First-principles data

- zinc blende GaN co-doped with 8.33% Mg and 4.17% Nb on the cation sites, fully relaxed, single Ga42Mg4Nb2N48 SQS: r2SCAN (remark: not checked against measurements) energy relative to the wurtzite phase 54.6 meV per formula unit
- relaxed-Si0.75Ge0.25(001)/SiO2 heterostructure, Si atom (bonded to 1 O at 1.67 Å, 2 Si at 2.36 to 2.37 Å and 1 Ge at 2.40 Å; 1.0 Å into the Si0.75Ge0.25 from the interface) in a stack: PBEsol ΔSCF on HSE06 geometries (remark: atoms' shifts narrowly missed their lab check; one small model of the interface; the alloy is an ordered stand-in; the frozen core made Si's shifts 12% too large in test molecules) core-level Si 2p binding-energy shift (relative to the mean line inside the Si0.75Ge0.25) 0.83 eV, initial-state part of the Si 2p shift (relative to the mean line inside the Si0.75Ge0.25) 0.48 eV, final-state (screening) part of the Si 2p shift (relative to the mean line inside the Si0.75Ge0.25) 0.35 eV
- gas-phase bond fission Si2H6 → 2 SiH3: ωB97M-V//ωB97X-D3(BJ) (remark: not checked against measurements) bond dissociation energy at 0 K 3.29 eV
- vacant O site in low-density amorphous InGaZnO4 (mass density 4.75 g/cm³), 168-atom supercell, sample 2, EF at the CBM, referenced to ½O2: HSE06 (relaxed in HSE06) (remark: a learned potential made the glass; not checked against measurements) formation energy at the most stable site (charge +2) 3.09 eV, formation energy at the most stable site (charge 0) 2.47 eV
- monoclinic HfO2 (space group P21/c), Ru on Hf's site, net spin 2 μB at charge +2 and 3 μB at charge +1: HISS (remark: a lower electronic state was found; the host also self-traps holes; such barriers missed their lab check, and real ones can be far lower) classical capture barrier from the configuration-coordinate curves (hole capture at charge +1) 0.13 eV, Marcus capture barrier (hole capture at charge +1) 0.12 eV
- an isolated pair of neutral Cr and Tl atoms, lowest electronic state found, spin-unrestricted: scalar-relativistic MP2 (remark: unlike r2SCAN's) net number of unpaired spins (1.2 Å apart) 3, net number of unpaired spins (1.4 Å apart) 7, net number of unpaired spins (1.6 Å apart) 7, net number of unpaired spins (1.8 Å apart) 7, net number of unpaired spins (2 Å apart) 7
- intermediate complex in the ligand exchange WOF4 + AlH3 → WH(O)F3 + AlH2F in the gas phase, singlet, with both the reactant and the product bonds: r²SCAN-D4//ωB97X-D3(BJ) (ωB97X-V for some structures) (remark: not checked against measurements) enthalpy at 298 K relative to the separated reactants -127.1 kJ/mol
- gaseous Ni(MeCp)F⁺, doublet, cation of: fluoro(methylcyclopentadienyl)nickel: ωB97X-D3(BJ) shortest Ni-C distance (center to ligand) 2.093 Å, longest Ni-C distance (center to ligand) 2.157 Å, Ni-F distance 1.709 Å, F-Ni-MeCp angle 148 degrees
- beta-trisilicon tetranitride, Mg–H complex (Mg_Si–H_i), charge 0, Cs symmetry, local vibrational mode: the highest of 3 found about its light atoms, mainly a stretch of N-H: HSE06 at r²SCAN's lattice harmonic wavenumber 3359 cm-1
- Ru(0001) with no preadsorbed species, band of the umbrella of CH3 bonded to N (mixed with the antisymmetric deformation of CH3 bonded to N; 7 modes per cell) at the reacting site after the step Hf(NMe2)4 → Hf(NMe2)3* + NMe2*, simulation cell of 1.0 nm²: rev-vdW-DF2 (remark: not checked against measurements; the product may have lower forms) infrared intensity (per cell, field normal to the surface) 2.3 km/mol
- otherwise H-covered Si(001)-2×1, with its top three layers of Ge, reaction Cl* + H* → HCl(g) (recombinative desorption) at the two atoms of one dimer (Ge-Cl and Ge-H), surface supercell of 2.36 nm²: r²SCAN+rVV10 zero-point correction to the activation barrier -0.07 eV, zero-point correction to the reaction energy (to the separated products) -0.06 eV
- amorphous Al2O3 with 7.2 F per nm², top Al atom (originally bonded to 2 O and 2 F) carrying 3 CH3 (the surface has 3 F fewer), 1.11 nm² cell: r²SCAN+rVV10 (remark: a state may be metastable; one patch of a glass that a learned potential made; the surface is metastable, as it has a lower form) Bader charge of the Al atom 2.43 e, total Bader charge of the ligands -2.32 e, outward displacement of the Al atom 0.83 Å, length of the Al atom's shortest bond to the surface 1.86 Å, number of the Al atom's remaining bonds to the surface 1
- gaseous GeCl3(NEt2): PBE0-D3(BJ) shortest Ge-Cl distance (centre to ligand) 2.125 Å, longest Ge-Cl distance (centre to ligand) 2.147 Å, Ge-N distance (centre to ligand) 1.794 Å, intrinsic atomic orbital charge on the central Ge 1.10 e, Bader charge on the central Ge 2.03 e
- ordered Hf0.5Zr0.5O2 (space group Cmmm, No. 65), substitutional Pb on the Zr site (Pb_Zr): HSE06 (remark: this charge state isn't settled) distance from the Pb atom to its nearest neighbour, O (charge +1) 2.11 Å, displacement of the Pb atom from the lattice site (charge +1) 0.13 Å, distance from the Pb atom to its nearest neighbour, O (charge 0) 2.13 Å, displacement of the Pb atom from the lattice site (charge 0) 0.00 Å, distance from the Pb atom to its nearest neighbour, O (charge -2) 2.33 Å, displacement of the Pb atom from the lattice site (charge -2) 0.00 Å
- pristine C54 TiSi2(001), surface Ti atom (bonded to 8 Si, and to O of the adsorbate; 0.1 Å above the adsorbate-free surface's top heavy atom; one of 2 alike) beside intact adsorbed MoO2Cl2, adsorbate coverage of 0.64 per nm²: r²SCAN+rVV10 (remark: the thin slab distorts; the surface is metastable, as it has a lower form; partly dissociated, with a bond stretched by over 18%; at best metastable, as a reacted form is lower) shortest bond length Ti-Si 2.65 Å, longest bond length Ti-Si 2.87 Å, bond length Ti-O (to the adsorbate) 1.87 Å
- cluster of 3 Au atoms on the bare MgO(100) surface, lowest-energy structure found, unreacted with the surface: PBEsol (remark: the same calculation in r2SCAN+rVV10 missed its lab check) binding energy per atom against isolated adatoms (positive if bound) 0.95 eV, energy to detach one atom as an isolated adatom 0.79 eV, energy per atom relative to the bulk metal 1.61 eV, binding energy per atom against free atoms (positive if bound) 2.12 eV
- pair of neutral Cr and Ga atoms in vacuum, lowest potential curve found, separated-atom asymptote set to zero: scalar-relativistic MP2 (remark: not checked against measurements) interaction energy (0.25 Å apart) 7996.1 eV, interaction energy (0.3 Å apart) 5183.5 eV, interaction energy (0.35 Å apart) 3554.7 eV, interaction energy (0.4 Å apart) 2505.4 eV, interaction energy (0.45 Å apart) 1728.9 eV, interaction energy (0.5 Å apart) 1218.1 eV
- wurtzite-type CoO(0001) surface with a bridging OH coverage of 5.7 nm⁻² (model of the native oxide of Co), bis(ethylcyclopentadienyl)ruthenium adsorbed on a full inhibitor layer of butanethiol (bound by BuSH + OH* → C4H9S* + H2O; 5.7 per nm²), less one molecule per cell,, lateral cell area 1.40 nm², under 10 Pa of gas: transition-state theory on HSE06-D3(BJ)//r²SCAN+rVV10 (remark: not checked against measurements; with estimated vibrations) log10 of the equilibrium fractional coverage by the intact molecule, ignoring reactions (250 °C) -9.6
- gaseous (CH3)2CNCHCHNC(CH3)3: ωB97M-V//ωB97X-D3(BJ) (remark: not checked against measurements) adiabatic electron affinity 1.17 eV
- BBr2 on the (321) surface of molybdenum: rev-vdW-DF2 (remark: some starts fell apart, so it may be short-lived) shortest bond from adsorbate Br to surface Mo 2.71 Å, shortest bond from adsorbate B to surface Mo 2.21 Å, longest Br-B bond length within the adsorbate 2.09 Å
- gas-phase dissociation HfF4(py) → HfF4 + pyridine, py: pyridine: r²SCAN-D4//ωB97X-D3(BJ) (remark: not checked against measurements) bond dissociation energy at 0 K 1.11 eV
- fluorinated β-phase Ga2O3(010) with 11.6 F per square nanometre, reaction Ga(hfac)* + 2 F* → Ga vacancy + GaF2(hfac)(g) at a top Ga atom (originally bonded to 3 F and 2 O), cell area 1.37 nm²: ωB97M-V//r²SCAN+rVV10 (remark: not checked against measurements; a state may be metastable; the surface is metastable, as it has a lower form) desorption energy of the etch product 4.80 eV
- thermal atomic layer deposition of CoSi2 from CoCl2 followed by SiH4 on the Si-terminated CoSi2(111) surface, doses: 10 Pa for 2 s then 100 Pa for 10 s, with 5 s purges: a mean-field microkinetic model on rev-vdW-DF2 (worse than guessing on published processes) (remark: this model missed its lab check; growth from the precursor alone may be false; some by-products' volatility is assumed; saturation is unsure, as dense layers rebuild the surface; self-limited growth, off the film's composition; growth may be false, as a reactant would probably just condense) net Co growth per cycle (100 °C) 8.2 atoms/nm², net Si growth per cycle (100 °C) 9.3 atoms/nm²
- diamond cubic Si (space group Fd-3m), interstitial Rh, net spin 2 μB at charge +1 and 1 μB at charge 0: HSE06 (remark: such values missed their lab check) relaxation energy (charge +1, from the geometry of charge 0) 0.07 eV, Huang Rhys factor (charge +1, from the geometry of charge 0) 4.7, effective phonon energy (charge +1, along the +1/0 configuration coordinate) 15 meV, relaxation energy (charge 0, from the geometry of charge +1) 0.03 eV, Huang Rhys factor (charge 0, from the geometry of charge +1) 2.9, effective phonon energy (charge 0, along the +1/0 configuration coordinate) 11 meV